DFT results

| Crystal | System | Method | Remark | Ta 4f binding-energy shift from gaseous TaF5 (Fermi-level reference for the solid, vacuum-level reference for the gas) [eV] | Shift in the tantalum 4f binding energy from its average in the interior of the electrode in the structure without the defect [eV] |
|---|---|---|---|---|---|
| amorphous Al2O3 capacitor with TaN(001) electrodes and 4.8 excess O atoms per nm² | Ta atom (bonded to 1 O at 2.03 Å and 4 N at 2.15 to 2.27 Å; 2.3 Å from the defect's centre; in the electrode's outer plane) at an N vacancy (in the electrode's outer plane) in a stack | LAK ΔSCF on r²SCAN geometries | atoms' shifts narrowly missed their lab check; one small model of the interface; the stack has a lower, rebuilt form | -11.87 | -0.22 |